Computed values

Compound	Theory	Remark	E_ads (vs. isolated atom, negative = bound) [eV]
single W adatom on Si(100)-(2×1):H (1 H per Si dimer atom)	rev-vdW-DF2	the same calculation in r2SCAN+rVV10 missed its lab check on metal adatoms; the adatom is metastable, as it's lower once it enters or rearranges the surface; it lies within the top layers, so is no ordinary adatom; it has partly or wholly broken a bond of the surface	-4.340